Computed values

## PtI2 (space group C2/m)
r2SCAN+D4 results
calculated band gap: 0.64 eV